Simulation summary

We ran r²SCAN+U+rVV10 on a (001)-oriented surface of Al2Cs2Ni5O14V2 (No. 2) and found that its surface energy is 0.17 J/m2.

When the (120) surface of W2NiOsB2 (Pmn21) (no spin) is calculated with r2SCAN, the surface energy is 2.57 J/m2.

We ran r²SCAN+rVV10 on a (210)-oriented surface of AsCs3S4 (No. 62) and found that its surface energy is 0.31 J/m2.

When a (10-10)-oriented surface of Ga2Ni2Si (No. 156) (ISPIN = 1) is calculated with r2SCAN, the surface energy is 1.34 J/m2.

When a (100)-oriented surface of C7Ta8Zr3 (No. 12) is calculated with r2SCAN, the surface energy is 2.41 J/m2.

When the (10-1) surface of X2-Sc2SiO5 (C2/c) is calculated with r2SCAN, the surface energy is 1.01 J/m2.

We ran r2SCAN on the (11-20) surface of Ni4O7 (P3m1) and found that its surface energy is 1.48 J/m2.

We ran r2SCAN on the (10-11) surface of LiCuAl (P-3m1) and found that its surface energy is 0.94 J/m2.

We ran r2SCAN on a (20-21)-oriented surface of Co3SiTa2 (No. 194) and found that its surface energy is 2.85 J/m2.

We ran r2SCAN on a (210)-oriented surface of AlIr2Sc (No. 225) and found that its surface energy is 2.46 J/m2.

We ran r2SCAN on a (101)-oriented surface of BaCuGa (No. 62) and found that its surface energy is 0.44 J/m2.

We ran r2SCAN on a (151)-oriented surface of CNd5Se4 (No. 12) and found that its surface energy is 0.63 J/m2.

We ran r2SCAN on a (01-12)-oriented surface of GaNiSn (No. 166) (ISPIN = 1) and found that its surface energy is 0.91 J/m2.

When a (001)-oriented surface of CsCuHfTe3 (No. 63) is calculated with r2SCAN, the surface energy is 0.26 J/m2.

We ran r²SCAN+rVV10 on the (10-1) surface of Ag2CdSnS4 (Pm) and found that its surface energy is 0.44 J/m2.

When a (010)-oriented surface of Y2Zn (No. 62) is calculated with r2SCAN, the surface energy is 1.21 J/m2.

When a (210)-oriented surface of ordered V3Ge0.5Si0.5 (No. 200) is calculated with r2SCAN, the surface energy is 2.43 J/m2.

When a (100)-oriented surface of In8MoP16Sn3Zn4 (No. 115) is calculated with r2SCAN (remark: may be polar), the surface energy is 0.80 J/m2.

When a (11-20)-oriented surface of ReW3Zr2 (No. 166) is calculated with r2SCAN, the surface energy is 3.20 J/m2.

When a (102)-oriented surface of chalcopyrite AgInTe2 is calculated with r²SCAN+rVV10, the surface energy is 0.42 J/m2.

We ran r2SCAN on a (10-12)-oriented surface of epsilon-NNb and found that its surface energy is 1.68 J/m2.

When a (041)-oriented surface of CaGeIr2Si2Y2 (No. 63) is calculated with r2SCAN, the surface energy is 1.17 J/m2.

When a (210)-oriented surface of C41Si39 (No. 81) is calculated with r2SCAN, the surface energy is 3.10 J/m2.

We ran r2SCAN on a (0001)-oriented surface of CNb2 (No. 164) and found that its surface energy is 2.62 J/m2.

When a (130)-oriented surface of Lu2OSn (No. 63) is calculated with r2SCAN, the surface energy is 0.87 J/m2.

We ran r2SCAN on a (10-11)-oriented surface of MgNb2O6 (No. 147) and found that its surface energy is 0.64 J/m2.

When a (201)-oriented surface of AgBa4GeHgSb (No. 123) is calculated with r2SCAN, the surface energy is 0.49 J/m2.

We ran r2SCAN on a (111)-oriented surface of NiPt (No. 227) and found that its surface energy is 1.76 J/m2.

When a (101)-oriented surface of CuGa2Li4S8Sb (No. 111) is calculated with r2SCAN, the surface energy is 0.55 J/m2.

We ran r2SCAN on the (210) surface of Mo3Pd25In4 (Pm-3m) and found that its surface energy is 1.85 J/m2.

When a (121)-oriented surface of Ga2MgP4Si (No. 82) is calculated with r2SCAN, the surface energy is 0.93 J/m2.

We ran r2SCAN on a (101)-oriented surface of O2Ti (No. 11) (remark: perhaps lowered by a distortion) and found that its surface energy is 0.46 J/m2. Experiment gives O2Ti (rutile, P42/mnm) a mean surface energy of 2.2 J/m² (anhydrous surface).